Calculated properties

Crystal	Symmetry	Functional	Result
hexagonal Fe3Ti2Ge	No. 194	r²SCAN+SOC	orbital moments (spins along c, Ti) -0.018 μB; orbital moments (spins along c, Fe) 0.045 μB; orbital moments (spins along a, Ti) -0.027 μB; orbital moments (spins along a, Fe) 0.050 μB
Y2Co2Cu	Immm	r²SCAN+SOC	orbital moments (spins along c, Y) -0.005 μB